Simulation summary

We ran DFT (PBE) on the (100) surface of LaScSi (I4/mmm) (8.7 Å film) and found that its mean NN distance is 2.890 Å, its distance between the top and bottom atomic planes of the slab is 7.218 Å and its shortest nearest-neighbor distance is 2.741 Å.

We ran DFT (PBEsol) on a 2D slab of SnSi3H (outermost H replaced by F) and found that its mean NN distance is 2.122 Å, its out-of-plane distance between the outermost atoms is 14.59 Å and its separation between a replacement atom and the closest atom in the rest of the thin film is 1.609 Å.